First-principles data

Task: estimate the r2SCAN ΔSCF on r2SCAN+rVV10 geometries result for a Hf atom (in C10H10ClHf; bonded to 10 C and Cl, and to O of the surface) of the adsorbed product of the step O-H* + HfCp2Cl2 → O-Hf(C5H5)2Cl* + HCl on hydroxylated m-HfO₂(-111) with terminal and bridging OH coverages of 2.3 and 2.3 nm⁻² (surface concentration Γ = 0.76 nm⁻²) (remark: not checked against measurements; the product may have lower forms; less sure for a transition metal in a compound).
Answer: core-level Hf 4f7/2 binding-energy shift (relative to Hf bonded to 2 Cl and 10 C in gaseous HfCp2Cl2) -0.78 eV, initial-state part of the Hf 4f7/2 shift (relative to Hf bonded to 2 Cl and 10 C in gaseous HfCp2Cl2) 0.08 eV and final-state (screening) part of the Hf 4f7/2 shift (relative to Hf bonded to 2 Cl and 10 C in gaseous HfCp2Cl2) -0.86 eV